| Formula | Space group | Case | experimental value | Theory | Calculated band gap [eV] |
|---|---|---|---|---|---|
| Pb$_{5}$S$_{2}$I$_{6}$ | C2/m | r2SCAN+rVV10 optimized structure | optical gap 2.0 eV (approximate value, reflection spectra) | G0W0@r2SCAN, plus r2SCAN's shift by spin-orbit coupling | 2.27 |